First-principles data

1. PaAcO₄ in No. 166, (01-12) face: DFT (r2SCAN) surface energy 0.7 J/m2
2. ordered LiZnIn₀.₅Ga₀.₅P₂ in No. 115: hybrid DFT (HSE06) cell volume per atom 19 Å3/atom
3. Bi6PoO12 in R-3, temperature: 900, bands: hse06, carriers: electrons, doping: 19: perturbation theory (r²SCAN) clamped-ion permittivity ε∞ used for AMSET transport calculations 6.2
4. PdNi₄Co₄ in No. 139: DFT (r2SCAN) net spin moment 1.2 μ_B/atom
5. Be₃₈Pt₉HfLu₂Li₄ in No. 44: DFT (r2SCAN) net spin moment 0.0 μ_B/atom
6. sinoite (Si₂ON₂), temperature: 300: Boltzmann equation in PET-MAD, on a structure that the potential relaxed and DFT didn't fractional contribution of the wave-like channel to κph at T = 300 K from the BTE using a machine-learning potential (MLP) 0.41 %, four-phonon scattering fraction for heat-carrying phonons at 300 K (BTE, MLIP) 6.3 %, mean free path above which phonons carry half of the heat at 300 K (Boltzmann transport, machine-learned potential) 187.8 nm, κph(300 K) along a from Boltzmann transport with a machine-learned force field 69.61 W/(m·K), κph,b (300 K, MLIP + BTE) 80.50 W/(m·K), lattice thermal conductivity κL in the c direction at 300 K from the phonon BTE with a machine learning interatomic potential 80.92 W/(m·K)
7. WBiSe₂ in No. 187: r²SCAN+rVV10 ΔHf -0.3 eV atom⁻¹
8. Cu7Be6 in P4/m, (100) surface: DFT (r2SCAN) surface energy 2.0 J/m2